Formula	Space group	System	Method	Mean radial displacement of the defect's first coordination shell (positive outward) [angstrom]	Largest displacement magnitude among host-lattice atoms [angstrom]
LaYGeSe	R3m	neutral point defect V$_{\mathrm{Se}}$, 28-atom simulation cell	DFT (r2SCAN)	0.071	0.098
Sc$_{3}$As$_{2}$	Pnma	neutral point defect V$_{\mathrm{As}}$ (7-fold site), 40-atom simulation cell	DFT (r2SCAN)	-0.008	0.071